Calculated properties

Task: estimate the PBEsol ΔSCF on r²SCAN+rVV10 geometries result for an O atom (bonded to C; O-C 1.14 Å; one of 3 alike) of intact adsorbed Mo(CO)6 on bare β-Ga2O3 (010) surface (θ = 0.73 nm⁻²) (remark: its lab check passed, but had no case like this; the surface is metastable, as it has a lower form).
Answer: O 1s core-level binding energy (CLBE, from the surface's pre-adsorption vacuum level, aligned to one measured peak) 539.53 eV and O 1s core-level shift with respect to the substrate line 3.11 eV